DFT results

DFT (PBEsol) predicts that the (100) surface of Ni6SiS2 (space group I4mm) (3.5 Å film) has a calculated band gap of 0.0 eV.
DFT (r2SCAN) gives triclinic Ir4Sb3AsTe4 (space group P1, no. 1) a calculated band gap of 0.8 eV.